Computed values

Formula; Space group; Theory; Cell volume per atom [Å3/atom]
Mg7Sb; P-6m2; DFT (PBEsol); 22.5